Calculated properties

Q: What does LAK on r2SCAN geometries give for an O atom (bonded to 3 Ga; to 1 In and 2 Ga without the defect; 3.23 Å from the defect) at interstitial H (charge +1; as a hydroxyl; nearest metals Ga at 2.3 Å, Ga at 2.5 Å, In at 2.7 Å, In at 3.1 Å and In at 3.3 Å) in amorphous In-Ga-O with In:Ga = 2:1 (remark: such values missed their lab check; a learned potential made the glass; includes a lasting rearrangement of the glass)?
A: The ¹⁷O quadrupole coupling constant (C_Q) is 5.11 MHz.

Q: What does LAK on r2SCAN geometries give for an O atom (bonded to 3 Ga and 1 Zn at 1.81 to 2.32 Å) in amorphous Ga-Zn-O with Ga:Zn = 1:1 (defect-free quenched configuration #1) (remark: such values missed their lab check; a learned potential made the glass)?
A: The ¹⁷O quadrupole coupling constant (C_Q) is -2.98 MHz.

Q: What does HSE06 ΔSCF on r2SCAN+rVV10 geometries give for a C atom (bonded to 3 H and N; one of 2 alike) of intact adsorbed SiMe3(NMe2) on hydroxylated monoclinic HfO₂(-111) surface (2.3 terminal OH/nm², 2.3 bridging OH/nm²) (0.76 nm⁻² coverage) (remark: not checked against measurements)?
A: The C 1s CLS (reference: C bonded to 3 H and 1 N in gaseous TMSDMA) is -0.65 eV.

Q: What does rev-vdW-DF2//r2SCAN+rVV10 give for the reaction [C2H3O2]* + Ru(tmm)(CO)3 → [C2H3O2]Ru(tmm)(CO)2* + CO (Ru(tmm)(CO)3 = tricarbonyl(trimethylenemethane)ruthenium) at a full inhibitor layer of acetic acid (bound by AcOH → C2H3O2* + H*; 3.2 per nm²), less one molecule per cell, on bare C54-phase TiSi₂(001) (1.57 nm² supercell) (remark: not checked against measurements; an unconfirmed saddle; the slab has a lower form)?
A: The transition-state energy referenced to the reactants at infinite separation is 0.56 eV.

Q: What does ωB97X-D3(BJ) give for gaseous AlMe(NEtMe) (name: (ethylmethylamido)(methyl)aluminium)?
A: The ZPVE is 3.997 eV.

Task: estimate the r2SCAN + spin-orbit coupling result for SrAu₂Ga₂ (P4/nmm) (at the r2SCAN equilibrium geometry).
Answer: ⟨v_F⟩ 7.02 ×10⁵ m/s

Q: What does r2SCAN+rVV10 give for a free-standing (100) film of 4 cation layers cut from polar orthorhombic (Pca21) ZrO2 (polar axis c, with 2 H2O taken up on each face per 26 Å² cell) (remark: not checked against measurements; sensitive to the arrangement of H; the k-mesh can miss a band edge)?
A: The average bulk-based EA of the two surfaces is 1.90 eV.

Task: estimate the HSE06 result for substitutional cadmium in silicon-I (charge +1, spin 3/2, about Td symmetry, nucleus: Si with 3 Si at 2.33 Å and 1 Cd at 2.58 Å, 2.58 Å from the atom with the most spin, mean of 4 alike) (remark: the isotropic part lacks core polarization).
Answer: ²⁹Si isotropic hyperfine coupling constant -17.7 MHz and silicon-29 dipolar hyperfine coupling constant (A∥ − A_iso)/2 -12.2 MHz